First-principles data

Compound & Symmetry & Theory & Result \\
\hline
orthorhombic Hf$_{3}$GeB & Cmcm & DFT (r2SCAN) & color coordinate L* 75; a* 0.00; b* coordinate in CIELAB colour space 10; CIELAB chroma C* 10 \\
triclinic MgAl$_{2}$TeSe$_{3}$ & P1 & r2SCAN+rVV10 & hole mass along an axis tilted 9° from [11−1] 0.68 m₀; valence-band hole effective mass at an angle of 22° to the reciprocal axis c* 1.6 m₀; hole mass along an axis tilted 16° from [1−10] 6.2 m₀ \\